Computed values

## cubic yttria, Zr-on-Y substitution, on the Y site with 6 O neighbours at a mean 2.28 Å, net spin 0 μB at charge +1 and 1 μB at charge 0, in a metastable form at charge +1
DD-r2SCAN results
remark: from an extrapolated curve; such barriers missed their lab check, and real ones can be far lower
height of the crossing point above the initial-state minimum in the configuration coordinate diagram, electron capture at q = +1: 0.00 eV
nonradiative electron capture barrier in the Marcus approximation, charge state +1 before capture: 0.01 eV